Computed values

We ran GAM on tetragonal K2AgOBr (P4/mmm, tetragonal) (remark: doubtful) and found that its m_h* (harmonic average over directions) is 1.766 m0.

When orthorhombic LiHfNO (Pmmn, orthorhombic) is calculated with OFR2, the conduction-band effective mass is 0.58 m0.